Relaxed structures from a DFT study of As substituting for Si at the coincidence interface of Si-terminated NiSi2(111) with N-terminated TiN(111)

They can include metastable forms and reference structures, such as a clean host or a free molecule. Learned potentials proposed many of the starting structures, and made any amorphous part.

A periodic cell (AsN48Ni36Si71Ti36), relaxed in r2SCAN with the first 45 atoms held:
192
Lattice="9.52 3.2978 0 -7.616 6.5957 0 -0.0159 -0.3525 24.9285" pbc="T T T"
Ti 0.306 1.656 19.233
Ti 2.287 3.661 19.218
Ti -0.454 4.377 19.205
Ti -3.348 4.911 19.335
Ti -6.318 5.461 19.349
Ti 3.211 0.944 19.36
Ti -2.504 2.222 19.355
Ti 8.033 2.756 19.421
Ti 5.094 3.204 19.421
Ti 4.212 5.913 19.357
Ti 1.45 6.527 19.365
Ti -1.447 7.036 19.392
N 1.895 2.041 20.399
N -0.888 2.814 20.391
N 1.159 4.834 20.39
N 4.813 1.485 20.456
N 6.697 3.858 20.46
N -1.688 5.34 20.525
N 0.177 7.631 20.457
N 0.099 0.089 20.561
N -3.789 3.319 20.61
N 3.753 4.257 20.557
N -4.71 5.871 20.609
N 3.059 7.093 20.62
Si -4.98 4.329 21.495
Si 1.004 1.163 21.707
Si -1.187 4.036 21.697
Si 2.369 4.491 21.696
Si 6.536 4.207 22.139
Si 0.58 7.601 22.135
Si -3.011 7.752 22.138
Ni -3.132 3.182 22.677
Ni -4.908 6.486 22.681
Ni 2.627 6.594 22.68
Ni 0.74 3.223 22.897
Ni 8.427 3.162 22.915
Ni 4.562 3.312 22.918
Ni -1.251 6.493 22.939
Si -1.142 2.089 23.432
Si 2.664 2.154 23.442
Si 0.696 5.419 23.445
Si 6.453 2.124 23.494
Si -3.08 5.336 23.52
Si 4.481 5.473 23.521
Si 2.723 8.744 23.526
Si -3.095 3.573 0.056
Si -4.933 6.856 0.057
Si 2.66 6.922 0.058
Si 0.751 3.581 0.179
Si 4.527 3.635 0.195
Si 8.414 3.591 0.192
Si -1.182 6.836 0.209
Ni 2.665 2.44 0.909
Ni -1.197 2.499 0.901
Ni 6.454 2.49 0.9
Ni 0.782 5.81 0.9
Ni -3.086 5.745 0.962
Ni 4.535 5.83 0.957
Ni 2.691 9.089 0.952
Si 0.735 1.401 1.663
Si -4.974 4.694 1.737
Si -1.144 4.689 1.656
Si 2.65 4.67 1.653
Si 6.44 4.696 1.673
Si -3.06 7.962 1.688
Si 0.76 7.996 1.661
Si -1.18 2.5 3.232
Si 2.649 2.48 3.241
Si 6.444 2.496 3.245
Si 0.752 5.793 3.224
Si -3.093 5.783 3.269
Si 4.551 5.819 3.263
Si 2.645 9.1 3.255
Ni 0.717 1.414 3.983
Ni -1.152 4.703 3.971
Ni 2.657 4.678 3.966
Ni 6.449 4.696 4.001
Ni -3.069 7.98 4.027
Ni 0.731 7.988 3.976
Ni -4.996 4.713 4.066
Si -3.058 3.601 4.758
Si 0.735 3.598 4.768
Si 4.568 3.603 4.787
Si 8.35 3.599 4.772
Si -5.022 6.929 4.822
Si -1.16 6.871 4.79
Si 2.624 6.878 4.775
Si 2.657 4.695 6.314
Si 0.714 7.962 6.315
Si 0.626 1.464 6.424
Si -1.169 4.645 6.376
Si -5.038 4.746 6.373
Si 6.519 4.75 6.42
Si -3.093 8.007 6.367
Ni 8.338 3.514 7.032
Ni -3.127 3.672 6.997
Ni 0.773 3.66 7.024
Ni 4.571 3.61 7.06
Ni -1.178 6.87 7.084
Ni 2.597 6.869 7.064
Ni -5.046 6.956 7.123
Si 4.531 5.837 7.804
Si -3.115 5.855 7.826
Si 6.459 2.469 7.861
Si 2.613 2.567 7.907
Si 0.699 5.788 7.931
Si 2.597 9.048 7.896
Ni -1.168 2.478 8.321
Si -3.046 3.693 9.26
Si 0.664 3.633 9.35
Si 8.295 3.567 9.361
As 4.55 3.668 9.538
Si 2.494 6.778 9.495
Si -1.229 6.924 9.486
Si -5.165 7.097 9.52
Ni 4.576 5.901 10.085
Ni -3.178 5.975 10.068
Ni 0.416 1.554 10.208
Ni 6.455 2.467 10.153
Ni 2.623 2.699 10.229
Ni 0.528 5.735 10.21
Ni 2.498 8.953 10.184
Si -4.953 4.754 10.485
Si -1.456 2.671 10.723
Si 4.562 1.472 11.248
Si 0.501 7.815 11.249
Si -1.474 5.032 11.331
Si 6.615 4.229 11.49
Si 2.296 3.773 12.214
Si 0.41 1.596 12.333
Si -6.228 5.458 12.343
Si 4.297 6.03 12.27
N 4.774 1.558 13.019
N 3.777 4.448 13.047
N -1.772 5.336 13.049
N 0.198 7.67 13.022
N 3.075 7.135 13.104
N 0.24 -0.003 13.156
N 1.903 2.217 13.156
N 6.727 3.821 13.17
N 1.159 4.786 13.162
N -0.761 2.551 13.255
N -3.842 3.164 13.256
N -4.801 5.957 13.26
Ti -0.182 5.96 14.135
Ti -3.093 6.484 14.147
Ti 6.429 2.067 14.197
Ti -2.155 3.707 14.213
Ti 3.634 2.632 14.348
Ti -1.247 0.985 14.402
Ti 5.474 4.812 14.408
Ti 1.616 8.176 14.388
Ti 1.736 0.524 14.53
Ti 0.689 3.279 14.457
Ti -4.94 4.344 14.506
Ti 2.598 5.471 14.451
N -0.571 4.353 15.536
N -1.484 7.054 15.468
N 3.332 1.013 15.589
N 0.386 1.575 15.638
N -2.475 2.11 15.588
N 7.99 2.658 15.587
N 5.168 3.178 15.58
N 2.333 3.776 15.603
N -3.354 4.87 15.561
N 1.331 6.553 15.576
N -6.272 5.44 15.654
N 4.202 5.963 15.652
Ti -1.818 5.43 16.746
Ti 4.849 1.556 16.822
Ti 2.011 2.129 16.84
Ti -0.882 2.665 16.82
Ti -3.735 3.205 16.849
Ti 1.038 4.914 16.806
Ti 0.111 7.633 16.829
Ti 0.089 -0.081 16.872
Ti 6.723 3.751 16.855
Ti 3.899 4.333 16.859
Ti -4.628 5.968 16.852
Ti 2.949 7.102 16.878
N 0.714 3.238 17.991
N -2.139 3.809 18.037
N 1.665 0.468 18.064
N -1.246 1.037 18.079
N 6.435 2.118 18.137
N 3.612 2.621 18.079
N -4.982 4.331 18.105
N 5.471 4.852 18.113
N 2.643 5.424 18.062
N -0.204 6.019 18.057
N -3.048 6.521 18.092
N 1.656 8.191 18.114

A slab (AsN48Ni36Si71Ti36), relaxed in r2SCAN with the first 45 atoms held:
192
Lattice="9.52 3.2978 0 -7.616 6.5957 0 0 0 37.05" pbc="T T F"
Ti 0.306 1.656 12.431
Ti 2.287 3.661 12.417
Ti -0.454 4.377 12.404
Ti -3.348 4.911 12.533
Ti 3.202 8.759 12.548
Ti -2.504 2.222 12.554
Ti 5.094 3.204 12.62
Ti 4.212 5.913 12.556
Ti 1.45 6.527 12.563
Ti -1.447 7.036 12.591
Ti -4.405 7.54 12.559
Ti 0.417 9.352 12.62
N 1.895 2.041 13.598
N -0.888 2.814 13.59
N 1.159 4.834 13.589
N 6.697 3.858 13.659
N -1.688 5.34 13.724
N 0.177 7.631 13.656
N -2.803 8.081 13.655
N 0.099 0.089 13.759
N -3.789 3.319 13.809
N 3.753 4.257 13.755
N -4.71 5.871 13.808
N 3.059 7.093 13.819
Si -4.98 4.329 14.694
Si 1.004 1.163 14.906
Si -1.187 4.036 14.895
Si 2.369 4.491 14.895
Si 6.536 4.207 15.338
Si 0.58 7.601 15.334
Si -3.011 7.752 15.336
Ni -3.132 3.182 15.876
Ni -4.908 6.486 15.88
Ni 2.627 6.594 15.879
Ni 0.74 3.223 16.095
Ni 8.427 3.162 16.114
Ni 4.562 3.312 16.117
Ni -1.251 6.493 16.138
Si -1.142 2.089 16.631
Si 2.664 2.154 16.641
Si 0.696 5.419 16.644
Si -3.08 5.336 16.718
Si 4.481 5.473 16.72
Si -1.163 8.72 16.693
Si 2.723 8.744 16.725
N 1.996 2.124 6.501
N -0.874 2.677 6.5
N -3.728 3.229 6.519
N 6.744 3.774 6.528
N 3.9 4.328 6.516
N 1.041 4.886 6.5
N -1.82 5.434 6.512
N -4.672 5.974 6.518
N 2.944 7.082 6.52
N 0.085 7.636 6.527
N -2.762 8.175 6.526
N 1.985 9.821 6.516
Ti -1.184 1.028 7.331
Ti 3.578 2.681 7.33
Ti 0.72 3.23 7.298
Ti -2.134 3.782 7.318
Ti -4.992 4.329 7.335
Ti 5.485 4.878 7.343
Ti 2.626 5.426 7.323
Ti -0.233 5.98 7.326
Ti -3.09 6.533 7.337
Ti -5.947 7.078 7.322
Ti 1.67 8.173 7.343
Ti -1.184 8.726 7.362
N 0.393 1.575 8.839
N 2.318 3.772 8.839
N -0.547 4.34 8.835
N 5.162 3.218 8.886
N -3.403 4.881 8.879
N -6.265 5.43 8.883
N 7.048 5.429 8.867
N 4.211 5.973 8.883
N 1.366 6.543 8.866
N -1.489 7.083 8.881
N -4.349 7.61 8.866
N 0.394 9.285 8.886
Ti 1.992 2.112 9.978
Ti -0.881 2.685 9.974
Ti 3.898 4.327 10.014
Ti 1.054 4.89 9.973
Ti -1.818 5.434 9.998
Ti -4.673 5.966 10.036
Ti -7.534 6.525 10.014
Ti 5.786 6.53 10.035
Ti 2.951 7.086 10.043
Ti 6.732 3.783 10.067
Ti 0.102 7.642 10.062
Ti -2.767 8.16 10.06
N 0.719 3.228 11.178
N -2.138 3.797 11.239
N 2.64 5.42 11.249
N -5.958 7.066 11.249
N 3.586 2.629 11.268
N -4.992 4.328 11.297
N 8.289 4.347 11.269
N 5.463 4.866 11.301
N -0.192 6.013 11.259
N -3.068 6.52 11.29
N 1.669 8.198 11.301
N -1.183 8.73 11.346
Si -3.102 3.207 18.186
Si -4.941 6.488 18.189
Si 2.654 6.557 18.191
Si 0.746 3.218 18.309
Si 8.411 3.225 18.323
Si 4.517 3.267 18.325
Si -1.185 6.472 18.339
Ni -1.198 2.136 19.033
Ni 2.654 2.072 19.043
Ni 0.777 5.445 19.036
Ni -1.167 8.722 19.024
Ni -3.088 5.376 19.087
Ni 4.529 5.46 19.089
Ni 2.687 8.722 19.092
Si 0.729 1.033 19.81
Si -1.148 4.323 19.797
Si 2.644 4.302 19.789
Si 6.44 4.33 19.806
Si -3.062 7.593 19.811
Si 0.752 7.63 19.802
Si -4.973 4.324 19.864
Si -1.168 2.129 21.372
Si 2.65 2.099 21.378
Si -3.081 5.404 21.396
Si 0.755 5.42 21.365
Si 4.558 5.438 21.395
Si -1.164 8.721 21.372
Si 2.651 8.722 21.4
Ni 0.723 1.031 22.147
Ni -1.146 4.331 22.118
Ni 2.657 4.298 22.107
Ni 6.465 4.326 22.135
Ni -3.057 7.603 22.142
Ni 0.729 7.618 22.124
Ni -4.978 4.329 22.194
Si -3.043 3.223 22.919
Si 0.733 3.222 22.93
Si 4.581 3.222 22.904
Si 8.354 3.222 22.944
Si -4.995 6.545 22.944
Si -1.162 6.496 22.948
Si 2.629 6.505 22.891
Si -1.159 4.26 24.537
Si 2.667 4.303 24.451
Si -4.995 4.351 24.498
Si 6.553 4.365 24.549
Si -3.067 7.613 24.485
Si 0.717 7.586 24.465
Si 0.645 1.077 24.587
Ni 8.353 3.123 25.223
Ni 4.6 3.218 25.18
Ni -3.105 3.27 25.178
Ni 0.785 3.276 25.207
Ni 2.616 6.49 25.169
Ni -4.994 6.564 25.234
Ni -1.185 6.5 25.25
Si 4.552 5.422 25.916
Si 2.661 2.171 25.989
Si -3.109 5.423 26.036
Si 0.725 5.421 26.041
Si 2.651 8.679 25.988
Si -1.163 8.708 26.059
Ni -1.138 2.075 26.495
Si -2.974 3.201 27.503
Si 4.578 3.265 27.525
Si 2.609 6.47 27.536
Si 0.669 3.169 27.572
Si 8.421 3.237 27.578
Si -5.021 6.598 27.615
Si -1.188 6.555 27.604
Ni 4.578 5.483 28.12
Ni 2.708 2.28 28.219
Ni 2.646 8.573 28.25
Ni -3.093 5.411 28.312
Ni 0.693 5.387 28.332
Ni -1.183 8.767 28.373
Ni 0.675 1.06 28.751
Si -1.263 2.097 28.968
Si 0.703 7.594 29.023
Si 2.681 4.421 29.111
Si -1.215 4.46 29.142
Si -3.127 7.609 29.117
Si -4.897 4.255 29.3
Si 6.17 4.28 29.342
Si -6.272 6.066 30.319
As 2.603 1.616 30.543
Si 4.404 5.398 30.547

A slab (AsN48Ni36Si71Ti36), relaxed in r2SCAN with the first 45 atoms held:
192
Lattice="9.52 3.2978 0 -7.616 6.5957 0 0 0 37.05" pbc="T T F"
Ti 0.306 1.656 12.431
Ti 2.287 3.661 12.417
Ti -0.454 4.377 12.404
Ti -3.348 4.911 12.533
Ti 3.202 8.759 12.548
Ti -2.504 2.222 12.554
Ti 5.094 3.204 12.62
Ti 4.212 5.913 12.556
Ti 1.45 6.527 12.563
Ti -1.447 7.036 12.591
Ti -4.405 7.54 12.559
Ti 0.417 9.352 12.62
N 1.895 2.041 13.598
N -0.888 2.814 13.59
N 1.159 4.834 13.589
N 6.697 3.858 13.659
N -1.688 5.34 13.724
N 0.177 7.631 13.656
N -2.803 8.081 13.655
N 0.099 0.089 13.759
N -3.789 3.319 13.809
N 3.753 4.257 13.755
N -4.71 5.871 13.808
N 3.059 7.093 13.819
Si -4.98 4.329 14.694
Si 1.004 1.163 14.906
Si -1.187 4.036 14.895
Si 2.369 4.491 14.895
Si 6.536 4.207 15.338
Si 0.58 7.601 15.334
Si -3.011 7.752 15.336
Ni -3.132 3.182 15.876
Ni -4.908 6.486 15.88
Ni 2.627 6.594 15.879
Ni 0.74 3.223 16.095
Ni 8.427 3.162 16.114
Ni 4.562 3.312 16.117
Ni -1.251 6.493 16.138
Si -1.142 2.089 16.631
Si 2.664 2.154 16.641
Si 0.696 5.419 16.644
Si -3.08 5.336 16.718
Si 4.481 5.473 16.72
Si -1.163 8.72 16.693
Si 2.723 8.744 16.725
N 1.996 2.124 6.501
N -0.874 2.677 6.5
N -3.728 3.229 6.519
N 6.744 3.774 6.528
N 3.9 4.328 6.516
N 1.041 4.886 6.5
N -1.82 5.434 6.512
N -4.672 5.974 6.518
N 2.944 7.082 6.52
N 0.085 7.636 6.526
N -2.762 8.175 6.526
N 1.986 9.821 6.516
Ti -1.184 1.028 7.331
Ti 3.579 2.681 7.33
Ti 0.72 3.23 7.297
Ti -2.134 3.782 7.318
Ti -4.991 4.329 7.335
Ti 5.485 4.878 7.342
Ti 2.627 5.426 7.322
Ti -0.233 5.98 7.326
Ti -3.09 6.533 7.337
Ti -5.947 7.078 7.322
Ti 1.67 8.173 7.342
Ti -1.183 8.726 7.362
N 0.393 1.575 8.839
N 2.318 3.772 8.838
N -0.547 4.34 8.835
N 5.162 3.218 8.886
N -3.403 4.881 8.879
N -6.265 5.43 8.883
N 7.048 5.429 8.867
N 4.211 5.973 8.883
N 1.366 6.543 8.866
N -1.489 7.083 8.881
N -4.348 7.61 8.865
N 0.394 9.285 8.886
Ti 1.992 2.111 9.978
Ti -0.881 2.685 9.973
Ti 3.898 4.327 10.013
Ti 1.054 4.89 9.973
Ti -1.818 5.434 9.998
Ti -4.674 5.966 10.036
Ti -7.534 6.525 10.014
Ti 5.786 6.53 10.035
Ti 2.952 7.086 10.043
Ti 6.732 3.783 10.066
Ti 0.102 7.642 10.061
Ti -2.767 8.16 10.06
N 0.719 3.228 11.178
N -2.138 3.798 11.239
N 2.64 5.42 11.249
N -5.958 7.066 11.249
N 3.586 2.629 11.268
N -4.992 4.328 11.297
N 8.289 4.347 11.269
N 5.463 4.866 11.301
N -0.192 6.013 11.258
N -3.068 6.52 11.29
N 1.669 8.198 11.3
N -1.183 8.73 11.346
Si -3.102 3.207 18.185
Si -4.943 6.488 18.188
Si 2.654 6.558 18.191
Si 0.747 3.221 18.309
Si 8.413 3.228 18.322
Si 4.517 3.267 18.325
Si -1.186 6.474 18.338
Ni -1.196 2.139 19.034
Ni 2.654 2.071 19.043
Ni 0.774 5.449 19.04
Ni -1.165 8.726 19.024
Ni -3.091 5.376 19.082
Ni 4.529 5.458 19.09
Ni 2.686 8.722 19.098
Si 0.728 1.034 19.812
Si -1.151 4.326 19.799
Si 2.642 4.302 19.786
Si 6.442 4.334 19.808
Si -3.06 7.593 19.805
Si 0.751 7.634 19.81
Si -4.972 4.322 19.864
Si -1.165 2.135 21.373
Si 2.652 2.097 21.376
Si -3.085 5.402 21.39
Si 0.75 5.425 21.367
Si 4.559 5.436 21.396
Si -1.16 8.726 21.37
Si 2.65 8.722 21.405
Ni -1.155 4.338 22.121
Ni 2.653 4.295 22.101
Ni 6.472 4.334 22.139
Ni -3.049 7.599 22.13
Ni 0.726 7.625 22.14
Ni 0.725 1.034 22.151
Ni -4.977 4.323 22.194
Si -3.045 3.226 22.939
Si 0.724 3.228 22.924
Si 4.584 3.219 22.881
Si -4.988 6.541 22.929
Si 2.629 6.503 22.887
Si 8.357 3.229 22.955
Si -1.161 6.498 22.963
Si 2.66 4.301 24.439
Si -4.997 4.347 24.499
Si -1.176 4.274 24.544
Si -3.056 7.603 24.471
Si 0.716 7.589 24.483
Si 0.645 1.081 24.585
Si 6.559 4.372 24.555
Ni 4.611 3.209 25.139
Ni 8.357 3.134 25.246
Ni -3.117 3.275 25.209
Ni 0.762 3.287 25.196
Ni 2.611 6.484 25.161
Ni -4.987 6.562 25.212
Ni -1.184 6.503 25.278
Si 2.659 2.173 25.917
Si 4.534 5.4 25.918
Si 2.666 8.674 25.971
Si -3.117 5.44 26.072
Si 0.724 5.421 26.073
Si -1.16 8.706 26.062
Ni -1.151 2.084 26.549
Si -3.029 3.203 27.531
Si 4.592 3.206 27.484
Si 2.627 6.456 27.532
Si 0.658 3.187 27.558
Si 8.453 3.224 27.605
Si -5.005 6.586 27.614
Si -1.177 6.556 27.648
Ni 2.688 2.246 28.105
Ni 4.537 5.368 28.125
Ni 2.74 8.573 28.21
Ni -3.1 5.438 28.361
Ni 0.728 5.398 28.386
Ni -1.158 8.76 28.383
Ni 0.68 1.056 28.88
Si -1.265 2.117 28.999
Si 4.587 7.498 29.144
Si 0.759 7.61 29.111
Si -3.154 7.691 29.137
Si -1.204 4.472 29.168
Si 2.642 4.359 29.27
Si 6.176 4.273 29.358
Si 2.143 9.239 30.315
As 2.506 2.043 30.42
Si 4.43 5.457 30.54

A slab (N48Ni36Si72Ti36), relaxed in r2SCAN with the first 45 atoms held:
192
Lattice="9.52 3.2978 0 -7.616 6.5957 0 0 0 37.05" pbc="T T F"
Ti 0.306 1.656 12.431
Ti 2.287 3.661 12.417
Ti -0.454 4.377 12.404
Ti -3.348 4.911 12.533
Ti 3.202 8.759 12.548
Ti -2.504 2.222 12.554
Ti 5.094 3.204 12.62
Ti 4.212 5.913 12.556
Ti 1.45 6.527 12.563
Ti -1.447 7.036 12.591
Ti -4.405 7.54 12.559
Ti 0.417 9.352 12.62
N 1.895 2.041 13.598
N -0.888 2.814 13.59
N 1.159 4.834 13.589
N 6.697 3.858 13.659
N -1.688 5.34 13.724
N 0.177 7.631 13.656
N -2.803 8.081 13.655
N 0.099 0.089 13.759
N -3.789 3.319 13.809
N 3.753 4.257 13.755
N -4.71 5.871 13.808
N 3.059 7.093 13.819
Si -4.98 4.329 14.694
Si 1.004 1.163 14.906
Si -1.187 4.036 14.895
Si 2.369 4.491 14.895
Si 6.536 4.207 15.338
Si 0.58 7.601 15.334
Si -3.011 7.752 15.336
Ni -3.132 3.182 15.876
Ni -4.908 6.486 15.88
Ni 2.627 6.594 15.879
Ni 0.74 3.223 16.095
Ni 8.427 3.162 16.114
Ni 4.562 3.312 16.117
Ni -1.251 6.493 16.138
Si -1.142 2.089 16.631
Si 2.664 2.154 16.641
Si 0.696 5.419 16.644
Si -3.08 5.336 16.718
Si 4.481 5.473 16.72
Si -1.163 8.72 16.693
Si 2.723 8.744 16.725
N 1.996 2.124 6.501
N -0.874 2.677 6.5
N -3.728 3.229 6.519
N 6.744 3.775 6.528
N 3.9 4.328 6.516
N 1.041 4.886 6.5
N -1.82 5.434 6.512
N -4.672 5.974 6.518
N 2.944 7.082 6.52
N 0.085 7.636 6.526
N -2.762 8.175 6.526
N 1.986 9.821 6.516
Ti -1.184 1.029 7.331
Ti 3.579 2.681 7.33
Ti 0.721 3.23 7.297
Ti -2.134 3.782 7.318
Ti -4.991 4.33 7.335
Ti 5.485 4.878 7.342
Ti 2.627 5.426 7.322
Ti -0.233 5.98 7.326
Ti -3.09 6.533 7.337
Ti -5.947 7.078 7.322
Ti 1.67 8.173 7.342
Ti -1.183 8.726 7.362
N 0.393 1.575 8.839
N 2.318 3.772 8.839
N -0.547 4.34 8.835
N 5.162 3.218 8.886
N -3.403 4.881 8.879
N -6.265 5.43 8.883
N 7.048 5.429 8.867
N 4.211 5.973 8.883
N 1.366 6.543 8.866
N -1.489 7.083 8.881
N -4.348 7.61 8.865
N 0.394 9.285 8.886
Ti 1.992 2.111 9.978
Ti -0.881 2.685 9.973
Ti 3.898 4.327 10.013
Ti 1.054 4.89 9.973
Ti -1.818 5.434 9.998
Ti -4.674 5.966 10.036
Ti -7.534 6.525 10.014
Ti 5.785 6.53 10.035
Ti 2.952 7.086 10.043
Ti 6.732 3.783 10.067
Ti 0.102 7.642 10.062
Ti -2.766 8.16 10.06
N 0.719 3.228 11.178
N -2.138 3.798 11.239
N 2.64 5.42 11.249
N -5.958 7.066 11.249
N 3.586 2.629 11.268
N -4.992 4.329 11.297
N 8.289 4.347 11.269
N 5.463 4.866 11.301
N -0.192 6.013 11.258
N -3.068 6.52 11.29
N 1.669 8.198 11.3
N -1.183 8.73 11.346
Si -3.104 3.209 18.186
Si -4.945 6.49 18.188
Si 2.652 6.561 18.191
Si 0.744 3.223 18.308
Si 8.411 3.23 18.322
Si 4.514 3.27 18.325
Si -1.188 6.475 18.338
Ni -1.198 2.143 19.035
Ni 2.652 2.074 19.042
Ni 0.772 5.451 19.039
Ni -1.168 8.727 19.023
Ni -3.093 5.378 19.084
Ni 4.525 5.462 19.09
Ni 2.683 8.725 19.1
Si 0.727 1.038 19.814
Si -1.153 4.329 19.8
Si 2.639 4.305 19.787
Si 6.44 4.336 19.803
Si -3.064 7.595 19.807
Si 0.748 7.635 19.809
Si -4.976 4.325 19.866
Si -1.168 2.14 21.373
Si 2.646 2.101 21.375
Si -3.09 5.405 21.392
Si 0.746 5.427 21.367
Si 4.553 5.441 21.396
Si -1.166 8.729 21.368
Si 2.645 8.726 21.407
Ni -1.158 4.344 22.124
Ni 2.648 4.298 22.104
Ni 6.467 4.336 22.131
Ni -3.057 7.604 22.133
Ni 0.719 7.626 22.138
Ni 0.721 1.04 22.154
Ni -4.983 4.327 22.198
Si -3.049 3.228 22.933
Si 0.719 3.233 22.929
Si 4.58 3.225 22.879
Si 8.351 3.232 22.948
Si -4.995 6.546 22.934
Si 2.622 6.508 22.89
Si -1.169 6.504 22.965
Si 2.658 4.306 24.443
Si -1.176 4.28 24.547
Si -5.002 4.351 24.503
Si 6.553 4.375 24.545
Si -3.066 7.614 24.473
Si 0.708 7.591 24.48
Si 0.64 1.089 24.591
Ni 4.613 3.221 25.137
Ni 8.35 3.136 25.232
Ni -3.114 3.275 25.2
Ni 0.761 3.296 25.205
Ni 2.604 6.491 25.164
Ni -4.993 6.567 25.221
Ni -1.197 6.511 25.281
Si 2.663 2.182 25.918
Si 4.531 5.412 25.913
Si 2.659 8.683 25.977
Si -3.123 5.439 26.065
Si 0.713 5.434 26.073
Si -1.17 8.714 26.061
Ni -1.155 2.08 26.548
Si -3.047 3.214 27.516
Si 4.569 3.218 27.496
Si 2.609 6.457 27.54
Si 0.643 3.197 27.572
Si 8.415 3.212 27.58
Si -5.029 6.607 27.633
Si -1.212 6.571 27.656
Ni 2.676 2.261 28.12
Ni 4.528 5.39 28.116
Ni 2.709 8.577 28.218
Ni -3.124 5.439 28.348
Ni 0.699 5.412 28.382
Ni -1.178 8.766 28.379
Ni 0.634 1.082 28.783
Si -1.307 2.123 28.99
Si 4.563 7.505 29.126
Si 0.74 7.622 29.109
Si -1.228 4.479 29.16
Si -3.17 7.683 29.173
Si 2.624 4.361 29.26
Si 6.143 4.271 29.367
Si 2.07 9.346 30.285
Si 2.39 1.984 30.358
Si 4.405 5.461 30.533
